When the reaction Si-N + HCl → Si-Cl + H-N of one molecule with one Si-N bond in Si4O5N2 glass (at one 1.75 Å bond picked for a low transition state, with the attacked Si bonded to 2 O and 2 N, and the leaving N to 3 Si at angles of 115° and 129° to the bond, in the product) is calculated with r2SCAN+rVV10 (remark: a learned potential made the glass; the attacked bond doesn't fully break), the Si···N separation of the attacked centre and the leaving atom is 1.95 Å, the distance between the attacked Si and the Cl of the molecule is 2.23 Å, the distance d(Cl–H) between the molecule's Cl and the H being transferred is 2.15 Å and the distance between the leaving-group nitrogen and the transferring hydrogen is 1.04 Å.